Q: What does hybrid DFT (HSE06) give for the (100) surface of Cu8P in I4/mmm (7.6 Å film) (remark: doubtful)?
A: The work function is 4.45 eV.

Q: What does DFT (PBEsol) give for Ru5Ti4Ge(101) in No. 123 (6.0 Å film)?
A: The work function is 3.83 eV.

Q: What does DFT (r2SCAN) give for tetragonal rutile vanadium dioxide(101) (9.5 Å film)?
A: The work function is 5.14 eV.
Experiment gives VO2 (P21/c) a work function of 4.81 eV.

Task: estimate the rev-vdW-DF2 result for WTiN(110) in No. 109 (4.5 Å film).
Answer: work function 3.93 eV

Task: estimate the DFT (r2SCAN) result for GaRhRuTa(100) in No. 119 (4.1 Å film).
Answer: work function 4.49 eV

Q: What does SG4 give for a sheet of Ta2Mo3S5Se5 in Cm (2 layers) (remark: doubtful)?
A: The work function is 5.44 eV.

Task: estimate the DFT (PBEsol) result for ZnAg2CaF8(010) in No. 12 (3.4 Å film).
Answer: work function 7.52 eV

Q: What does r²SCAN+D3(BJ) give for a free-standing 2D crystal of LiC12 in No. 191 (3 layers) (remark: doubtful)?
A: The work function is 3.32 eV.